Calculated properties

We ran DFT-PBEsol on HfZrAu2 [P4mm, No. 99] and found that its bulk modulus is 151 GPa.
We ran DFT-PBEsol on CaAgZn2 [R3m, No. 160] and found that its bulk modulus is 45 GPa.
We ran rev-vdW-DF2 on AsSeCl [P3m1, No. 156] and found that its bulk modulus is 31 GPa.
When Pd2Ag3 [C2/m, No. 12] is calculated with EAM (force field), the bulk modulus is 132 GPa.
We ran SevenNet-0 (machine-learned potential) on PdCd2 [P-3m1] and found that its bulk modulus is 83 GPa.
We ran SevenNet-l3i5 (machine-learned potential) on Cu2CoHfSe4 [I-42m] and found that its bulk modulus is 49 GPa.
We ran PBEsol+D3 on RbGeAs [P3m1, No. 156] and found that its bulk modulus is 36 GPa.
We ran DFT-PBEsol on HfZr2N2 [Immm, No. 71] and found that its bulk modulus is 202 GPa.